r²SCAN run on Al7InN4P4 (Cm) (remark: doubtful: it includes the strain energy of another functional's geometry) finished: energy of mixing ΔE_mix (reference states: In2NP and Al2NP, both in space group Pmc21) = 39.06 meV atom⁻¹